First-principles data

Al2NP in R3m, no. 160, (11-20) facet, film thickness 8.7 Å by hybrid DFT (HSE06) -> calculated E_gap 1.52 eV
Nb7Ir6 in R-3m by DFT (LDA) (remark: doubtful: it includes the strain energy of another functional's geometry) -> enthalpy of formation -0.47 eV atom⁻¹